## aluminium nitride (AlN), interstitial phosphorus
DD-RSH-CAM results
remark: a lower state may be missing; this method missed its lab check
charge-state transition level (+1/+3) referenced to the VBM: 2.69 eV
charge-state transition level (+1/+3) under the CBM: 3.70 eV
charge-state transition level (0/+1) referenced to the VBM: 3.10 eV
charge-state transition level (0/+1) under the CBM: 3.30 eV
charge-state transition level (−1/0) referenced to the VBM: 4.01 eV
charge-state transition level (−1/0) under the CBM: 2.39 eV